β-Si3N4 [P63/m], C on Si's site, charge -2, C relaxed off the site, no free-carrier scattering, 1e20 defects/cm³, averaged over directions by r2SCAN + T-matrix and Boltzmann transport (remark: this method missed its lab check on dopants that give free carriers; the defect's scattering is probably a little low; this method makes the pure crystal's conductivity far too high) → lattice contribution to the thermal conductivity at 200 K 174 W/(m K), lattice contribution to the thermal conductivity at 400 K 85.8 W/(m K), lattice contribution to the thermal conductivity at 600 K 58.5 W/(m K)
zinc blende SiC, interstitial Ni atom (Ni$_\text{i}$), charge q = 0, n$_{def}$ = 1×10²⁰ cm⁻³ by HSE06 (partly with r2SCAN force constants) + T-matrix and Boltzmann transport (remark: the same calculation in r2SCAN missed its lab check; may not be converged in the phonon mesh) → lattice contribution to the thermal conductivity at 200 K 335 W/(m K), lattice contribution to the thermal conductivity at 400 K 194 W/(m K), lattice contribution to the thermal conductivity at 600 K 138 W/(m K)
Si, Sn at a substitutional site (Sn$_\text{Si}$), charge q = 0, n$_{def}$ = 1×10²⁰ cm⁻³ by PBEsol (partly with r2SCAN force constants) + T-matrix and Boltzmann transport (remark: the same calculation in r2SCAN missed its lab check) → lattice contribution to the thermal conductivity at 200 K 90.9 W/(m K), lattice contribution to the thermal conductivity at 400 K 50.0 W/(m K), lattice contribution to the thermal conductivity at 600 K 35.0 W/(m K)
cubic BAs [F-43m], Fe on B's site, charge +1, no free-carrier scattering, 1e20 defects/cm³ by HSE06 (partly with r2SCAN force constants) + T-matrix and Boltzmann transport (remark: the same calculation in r2SCAN missed its lab check on dopants that give free carriers; from a small supercell, whose images affect the defect strongly) → lattice contribution to the thermal conductivity at 200 K 227 W/(m K), lattice contribution to the thermal conductivity at 400 K 142 W/(m K), lattice contribution to the thermal conductivity at 600 K 112 W/(m K)
zinc blende BP, P-site Sb (Sb$_\text{P}$), charge q = 0, n$_{def}$ = 1×10²⁰ cm⁻³ by HSE06 (partly with r2SCAN force constants) + T-matrix and Boltzmann transport (remark: the same calculation in r2SCAN missed its lab check) → lattice contribution to the thermal conductivity at 200 K 243 W/(m K), lattice contribution to the thermal conductivity at 400 K 128 W/(m K), lattice contribution to the thermal conductivity at 600 K 92.6 W/(m K)
diamond (C), vanadium at a substitutional site, 1×10²⁰ cm⁻³ defects in the +1 charge state, V displaced from the lattice site on relaxation, without phonon–carrier scattering by HSE06 (partly with r2SCAN force constants) + T-matrix and Boltzmann transport (remark: the same calculation in r2SCAN missed its lab check on dopants that give free carriers; from a small supercell, whose images affect the defect strongly) → lattice contribution to the thermal conductivity at 200 K 1220 W/(m K), lattice contribution to the thermal conductivity at 400 K 506 W/(m K), lattice contribution to the thermal conductivity at 600 K 421 W/(m K)
alpha-Al$_2$O$_3$, Al-site Nb (Nb$_\text{Al}$), q = -1, S = 3/2, n$_{def}$ = 1×10²⁰ cm⁻³, without phonon–carrier scattering, orientational average by HSE06 (partly with r2SCAN force constants) + T-matrix and Boltzmann transport (remark: the same calculation in r2SCAN missed its lab check on dopants that give free carriers; the defect's scattering is probably a little low; leaves out scattering by the defect's spin or reorientation) → lattice contribution to the thermal conductivity at 200 K 44.0 W/(m K), lattice contribution to the thermal conductivity at 400 K 20.4 W/(m K), lattice contribution to the thermal conductivity at 600 K 14.0 W/(m K)
AlN, N-site Se (Se$_\text{N}$), q = +1, defect density 1×10²⁰ cm⁻³, without phonon-carrier scattering, orientational average by PBEsol (partly with r2SCAN force constants) + T-matrix and Boltzmann transport (remark: the same calculation in r2SCAN missed its lab check on dopants that give free carriers; the defect's scattering is probably a little low) → lattice contribution to the thermal conductivity at 200 K 164 W/(m K), lattice contribution to the thermal conductivity at 400 K 95.0 W/(m K), lattice contribution to the thermal conductivity at 600 K 69.1 W/(m K)
zinc blende GeSi, Ge-site vanadium, modeled as ordered, net defect charge -1 e, 2S = 2, defects at 1 × 10²⁶ m⁻³, scattering by free carriers omitted by r2SCAN + T-matrix and Boltzmann transport (remark: this method missed its lab check on dopants that give free carriers; leaves out scattering by the defect's spin or reorientation; the real, disordered material conducts heat much less well) → lattice contribution to the thermal conductivity at 200 K 74.4 W/(m K), lattice contribution to the thermal conductivity at 400 K 44.5 W/(m K), lattice contribution to the thermal conductivity at 600 K 33.5 W/(m K)
wurtzite GaN [P63mc], interstitial Cu, charge +1, no free-carrier scattering, 1e20 defects/cm³, averaged over directions by r2SCAN + T-matrix and Boltzmann transport (remark: this method missed its lab check on dopants that give free carriers; the defect's scattering is probably a little low) → lattice contribution to the thermal conductivity at 200 K 158 W/(m K), lattice contribution to the thermal conductivity at 400 K 85.4 W/(m K), lattice contribution to the thermal conductivity at 600 K 61.8 W/(m K)
monoclinic HfO$_2$ [P2$_1$/c], O-site As (As$_\text{O}$), three-coordinate oxygen site with arsenic relaxed off center, charge state -1, defect density 1 × 10^20 cm^-3, without electron-phonon scattering, orientationally averaged by PBEsol (partly with r2SCAN force constants) + T-matrix and Boltzmann transport (remark: the same calculation in r2SCAN missed its lab check on dopants that give free carriers; the defect's scattering is probably a little low; the host's anharmonic force constants fit less well than usual) → lattice contribution to the thermal conductivity at 200 K 13.5 W/(m K), lattice contribution to the thermal conductivity at 400 K 7.52 W/(m K), lattice contribution to the thermal conductivity at 600 K 5.42 W/(m K)
ZnInGaO$_4$ [R3m], Ga-site Fe (Fe$_\text{Ga}$), 1 × 10²⁰ neutral defects per cm³, each with 5 unpaired electrons, ordered configuration, averaged over crystal directions by PBEsol (partly with r2SCAN force constants) + T-matrix and Boltzmann transport (remark: the same calculation in r2SCAN missed its lab check; leaves out scattering by the defect's spin or reorientation; the real, disordered material conducts heat much less well) → lattice contribution to the thermal conductivity at 200 K 40.3 W/(m K), lattice contribution to the thermal conductivity at 400 K 16.1 W/(m K), lattice contribution to the thermal conductivity at 600 K 9.94 W/(m K)
MgO, Mg-site Sn (Sn$_\text{Mg}$), charge q = 0, n$_{def}$ = 1×10²⁰ cm⁻³ by PBEsol (partly with r2SCAN force constants) + T-matrix and Boltzmann transport (remark: the same calculation in r2SCAN missed its lab check) → lattice contribution to the thermal conductivity at 200 K 49.9 W/(m K), lattice contribution to the thermal conductivity at 400 K 28.6 W/(m K), lattice contribution to the thermal conductivity at 600 K 19.5 W/(m K)
BN [F-43m], interstitial Zn, charge +2, no free-carrier scattering, 1e20 defects/cm³ by HSE06 (partly with r2SCAN force constants) + T-matrix and Boltzmann transport (remark: the same calculation in r2SCAN missed its lab check on dopants that give free carriers; the defect's scattering is probably a little low; from a small supercell, whose images affect the defect strongly) → lattice contribution to the thermal conductivity at 200 K 422 W/(m K), lattice contribution to the thermal conductivity at 400 K 238 W/(m K), lattice contribution to the thermal conductivity at 600 K 209 W/(m K)
zinc-blende AlAs [F-43m], S on As's site, charge +1, no free-carrier scattering, 1e20 defects/cm³ by r2SCAN + T-matrix and Boltzmann transport (remark: this method missed its lab check on dopants that give free carriers; the defect's scattering is probably a little low) → lattice contribution to the thermal conductivity at 200 K 90.0 W/(m K), lattice contribution to the thermal conductivity at 400 K 47.0 W/(m K), lattice contribution to the thermal conductivity at 600 K 31.2 W/(m K)
GaSb, Ga-site Ge (Ge$_\text{Ga}$), q = +1, defect density 1×10²⁰ cm⁻³, without phonon-carrier scattering by HSE06 (partly with r2SCAN force constants) + T-matrix and Boltzmann transport (remark: the same calculation in r2SCAN missed its lab check on dopants that give free carriers; the defect's scattering is probably a little low; the change in the bonds probably reaches beyond the atoms calculated) → lattice contribution to the thermal conductivity at 200 K 61.2 W/(m K), lattice contribution to the thermal conductivity at 400 K 27.9 W/(m K), lattice contribution to the thermal conductivity at 600 K 17.3 W/(m K)